[harmonic transition-state theory on r2SCAN+rVV10//rev-vdW-DF2] reaction MoCpN* → MoN* + (Cp)* on Mo(110) (remark: the same calculation in rev-vdW-DF2 missed its lab check on barriers): log10 k_fwd (s⁻¹) at 200 °C = 3.4, log10 k_fwd (s⁻¹) at 300 °C = 5.0, log10 k_fwd (s⁻¹) at 400 °C = 6.2, log10 of the reverse reaction rate per site in s⁻¹ at unit coverages and 300 °C = 7.8
[harmonic transition-state theory on RPBE//rev-vdW-DF2] CH3CH(CH3)CHC(CH3)CH3* → CH3C(CH3)CHC(CH3)CH3* + H* on Ru(0001) (remark: the reactant is unbound in this method, so this means little): log10 k_fwd (s⁻¹) at 200 °C = 10.6, log10 k_fwd (s⁻¹) at 300 °C = 11.0, log10 k_fwd (s⁻¹) at 400 °C = 11.4